Computed values

NSr₂Tl (Cmcm) by r2SCAN+rVV10 → density 6.36 g/cm³, energy above competing phases -23 meV/atom, cohesive energy 3.42 eV/atom, states at Fermi level 0.40 per eV per atom
SrMg (Pm-3m) by r2SCAN → density 2.51 g/cm³, energy above competing phases 37 meV/atom, cohesive energy 1.80 eV/atom, states at Fermi level 0.89 per eV per atom
MgSc₂Te₄ (R-3m) by r2SCAN+rVV10 → density 5.12 g/cm³, cohesive energy 4.16 eV/atom
BaFNaTe (P4/nmm) by r2SCAN → density 4.61 g/cm³, energy above competing phases 19 meV/atom, cohesive energy 4.08 eV/atom